DFT results

Formula & Symmetry & Case & Theory & Result \\
\hline
SrPbTi₂O₆ & Amm2, no. 38 & (001) in-plane biaxial strain of -2% & SevenNet-l3i5+D3(BJ) (machine-learned potential) & strain energy 6.848 meV atom⁻¹; mean in-plane stress (negative in compression) -3.437 GPa \\
RuW₇ & Im3̄m, no. 229 & -0.8% uniaxial strain parallel to [111] & GFN1-xTB (tight binding) & strain energy 1.317 meV atom⁻¹; uniaxial stress (+ tensile, − compressive) -3.338 GPa \\